| Formula | Space group | System | Method | Atomic volume [Å3/atom] |
|---|---|---|---|---|
| Mg6As3Bi | R-3m, No. 166 | +1.5% biaxial strain in the (0001) plane | DFT-PBEsol | 25 |
| In2GeSiO7 | Cm, No. 8 | -2.25% biaxial strain in the (001) plane | PET-MAD-S 1.6+D3(BJ) (machine-learned potential) | 12 |
| GaB2AsSb2 | P3m1, No. 156 | - | DFT-PBE | 20 |
| W3MoSi8 | C2/m | - | DFT-PBEsol | 13 |